Simulation summary

gaseous Pt(cod), name: (1,5-cyclooctadiene)platinum by ωB97M-V//ωB97X-D3(BJ) -> Pt 6s share of the extra electron's orbital in the relaxed anion 57 %, C 2p share of the extra electron's orbital in the relaxed anion 10 %, Pt 5d share of the extra electron's orbital in the relaxed anion 10 %, share of the extra electron's orbital in the relaxed anion that lies outside the free atoms' occupied shells 19 %, root-mean-square radius of the extra electron's orbital in the relaxed anion 2.4 Å
gaseous Pt(OH)2, name: dihydroxoplatinum by ωB97M-V//ωB97X-D3(BJ) -> Pt 6s share of the extra electron's orbital in the relaxed anion 50 %, Pt 5d share of the extra electron's orbital in the relaxed anion 44 %, O 2p share of the extra electron's orbital in the relaxed anion 5 %, root-mean-square radius of the extra electron's orbital in the relaxed anion 1.5 Å
gaseous Pt(PMe3), name: (trimethylphosphine)platinum by ωB97M-V//ωB97X-D3(BJ) (remark: more diffuse functions might bind the anion more) -> Pt 6s share of the extra electron's orbital in the relaxed anion 44 %, Pt 5d share of the extra electron's orbital in the relaxed anion 10 %, P 3p share of the extra electron's orbital in the relaxed anion 9 %, P 3s share of the extra electron's orbital in the relaxed anion 9 %, share of the extra electron's orbital in the relaxed anion that lies outside the free atoms' occupied shells 26 %, root-mean-square radius of the extra electron's orbital in the relaxed anion 2.7 Å